First-principles data

## a bilayer of boron phosphide on WSSe (S-W-Se from the bottom) with its upper layer shifted 5/6 of the cell's long diagonal from AbA Ac stacking, sites lettered from the bottom, anions in capitals, strained to a common lattice, AbA Ba is at 1/3
r²SCAN+rVV10 results
remark: not checked against measurements
relative energy with respect to AbA Ba stacking: 7.97 meV per unit cell
interlayer gap Δz between the interfacial atomic planes: 3.711 Å
dipole potential step (upper vacuum relative to lower vacuum): 793.2 mV